With r2SCAN+rVV10 with HSE06 band edges, we obtain for a SnO(001) [P4/nmm]/Pb2OClF(010) [Cmme] heterostructure a valence offset (film less substrate) of 2.76 eV and a conduction offset (film less substrate) of -0.331 eV.
Calculations on a BN(0001) [P6_3/mmc]/CuAlS2(110) [I-42d] heterostructure, coincidence cell 2 with r2SCAN+rVV10 with HSE06 band edges yield a valence offset (film less substrate) of -0.112 eV and a conduction offset (film less substrate) of 2.27 eV.